Simulation summary

Within PET-OMat-S (machine-learned potential), Ga6BN2As5 in Cm is found to have a formation energy of -0.1 eV per atom.
Within HSE06, Al5Ga3N4As4 in Cm is found to have a formation energy of -0.2 eV per atom.
Within PET-OMat-S (machine-learned potential), tetragonal CoW₄Ta₅ in P4/mmm is found to have a formation energy of -0.1 eV per atom.
trigonal Sn₂NbS₅Se in P3m1 was studied in rev-vdW-DF2, where its formation energy equals -0.7 eV per atom.
rhombohedral Al₃Ga₄N₃Sb₄ in R3m was studied in PBEsol, where its formation energy equals 0.1 eV per atom.
ZrFeSi in P4/nmm was studied in MACE-MPA-0 (machine-learned potential) (remark: doubtful: it relaxed to a cell whose proportions differ from the given one's by over 8%), where its formation energy equals -0.8 eV per atom.
orthorhombic CoIr₂Ta in Amm2 was studied in vdW-DF2 (remark: doubtful: it includes the strain energy of another functional's geometry), where its formation energy equals -0.4 eV per atom.
Ni5PtSi3 in Amm2 was studied in r²SCAN+rVV10, where its formation energy equals -0.5 eV per atom.
Within r2SCAN, monoclinic Ag₂BaGeSSe₃ in Cm is found to have a formation energy of -0.9 eV per atom.
In4GaAsSb4 in Imm2 was studied in SevenNet-0 (machine-learned potential), where its formation energy equals -0.1 eV per atom.
Within r2SCAN, rhombohedral AuK₂Rb₃Sb₂ in R3̄m is found to have a formation energy of -0.6 eV per atom.
Within RPA@r²SCAN, In2SSe2 in P-3m1 is found to have a formation energy of -0.7 eV per atom.
tetragonal CuPt₂Mo in I4/mmm was studied in r2SCAN, where its formation energy equals -0.2 eV per atom.
Within r2SCAN, rhombohedral Pd₃Co₄ in R3̄m is found to have a formation energy of 0.1 eV per atom.
Within r2SCAN, orthorhombic MnPt₆Fe₅ in Cmmm is found to have a formation energy of -0.4 eV per atom.
hexagonal AgYSi in P6₃/mmc was studied in HSE06, where its formation energy equals -0.6 eV per atom.
Al3B5N5P3 in P3m1 was studied in vdW-DF3-opt1 (remark: doubtful: it includes the strain energy of another functional's geometry), where its formation energy equals -0.3 eV per atom.
Within SevenNet-0 (machine-learned potential), KAg3HgC6N6 in P312 is found to have a formation energy of 0.3 eV per atom.
triclinic Sb₄O₂S₂TeSe in P1̄ (P-1 order with 67% unlike pairs) was studied in r²SCAN+D3(BJ), where its formation energy equals -0.7 eV per atom.
cubic AgPdY₂ in Fm3̄m was studied in PBEsol, where its formation energy equals -0.6 eV per atom.
tetragonal PbBa₄Br₁₀ in I4/m was studied in PBEsol, where its formation energy equals -2.1 eV per atom.
Within PBEsol, monoclinic SnSi₆C₃Ge₄ in Cm is found to have a formation energy of 0.2 eV per atom.
Within PBEsol, orthorhombic AlZr₂La in Cmcm is found to have a formation energy of -0.1 eV per atom.
rhombohedral SnFe₆Si in R3̄m was studied in LAK (remark: doubtful), where its formation energy equals 0.1 eV per atom.
Within PET-MAD-S 1.6+D3(BJ) (machine-learned potential), hexagonal GaBN₂ in P6̄m2 is found to have a formation energy of 0.0 eV per atom.
Within HSE06, cubic Pt₄MgCa in F4̄3m (remark: doubtful: it includes the strain energy of another functional's geometry) is found to have a formation energy of -0.8 eV per atom.
trigonal Al₂LaSi₂ in P3̄m1 was studied in WC, where its formation energy equals -0.4 eV per atom.
Within r²SCAN+D3(BJ), monoclinic C₂₀H₁₂As₄S₄ in C2/c is found to have a formation energy of 0.1 eV per atom.
Nb2GaC MAX phase in P63/mmc was studied in PET-OMat-S (machine-learned potential), where its formation energy equals -0.6 eV per atom.
Within HSE06, LaPd4Zn in P-6m2 (remark: doubtful: it includes the strain energy of another functional's geometry) is found to have a formation energy of -0.8 eV per atom.
monoclinic Au₂Cs₂SeS₅ in C2 was studied in BLYP, where its formation energy equals -0.6 eV per atom.
Within SevenNet-0+D3(BJ) (machine-learned potential), tetragonal MgBa₂Se₂F₂ in P4̄m2 is found to have a formation energy of -2.6 eV per atom.